{"compound": "gas-phase adduct of W(OH)F₅ with H₂O preceding protonolysis to W(OH)₂F₄ and HF", "system": "in the singlet electronic state", "method": "ωB97X-D3(BJ)", "r_W–F (bond cleaved in the reaction) [angstrom]": 1.88, "W-F Mayer bond order (bond broken by the reaction)": 0.93, "r_H–O (bond cleaved in the reaction) [angstrom]": 0.97, "H-O Mayer bond order (bond broken by the reaction)": 0.97, "W-O bond distance (bond that forms during the reaction) [angstrom]": 3.80, "W-O Mayer bond order (bond formed by the reaction)": 0.03}